Simulation summary

* vacuum-separated ZrO2 (001) slab containing 6 cation planes and constructed from the non-centrosymmetric orthorhombic structure (space group Pca2_1), polar axis [001], 1×2 slab with 2 OH⁻ added to the positively poled face and 2 H⁺ to the negatively poled face, 2 Zr replaced by Y and 1 O removed per 53 Å² cell, Y in the outermost cation layer of the negatively poled face: r2SCAN on r2SCAN+rVV10 geometries (remark: not checked against measurements; includes a lasting rearrangement of the host) doping reaction energy (reactant: bixbyite Y2O3, by-product: monoclinic ZrO2) -0.280 eV per Y